{"compound": "the gas-phase dissociative ionization e⁻ + TiCpMe2 → TiCpMe⁺ + CH3 + 2 e⁻", "method": "B2GP-PLYP-D3(BJ)//ωB97X-D3(BJ)", "remark": "not checked against measurements", "thermochemical threshold energy at 0 K [eV]": 8.67}
{"compound": "amorphous In-Ga-Zn oxide (In:Ga:Zn = 1:2:1)", "system": "Ga atom (bonded to 4 O at 1.82 to 1.86 Å), defect-free, quenched sample 3", "method": "LAK on r2SCAN geometries", "remark": "such values missed their lab check; a learned potential made the glass; the sign means little, as η is near 1", "quadrupole coupling C_Q of ⁷¹Ga [MHz]": 9.7}
{"compound": "clean Cu(111)", "system": "reaction RuO4 → RuO3* + O* at a full inhibitor layer of pyridine (bound by pyridine → C5H4N* + ½ H2; 4.7 per nm²), less one molecule per cell,, 1.48 nm² surface unit cell", "method": "rev-vdW-DF2//r2SCAN+rVV10", "remark": "not checked against measurements", "transition-state energy (relative to the separated reactants) [eV]": -2.20, "activation barrier (from the adsorbed state) [eV]": 0.48, "shift of the transition-state energy by the inhibitor (inhibited less uninhibited surface, each at its best site) [eV]": -0.40, "reaction energy (from the separated reactants to the adsorbed products) [eV]": -2.34}
{"compound": "an isolated pair of neutral Hf and Bi atoms", "system": "lowest electronic state found, relative to the separate atoms", "method": "scalar-relativistic r2SCAN", "remark": "not checked against measurements", "interaction energy (1 Å apart) [eV]": 347.0, "interaction energy (1.1 Å apart) [eV]": 224.2}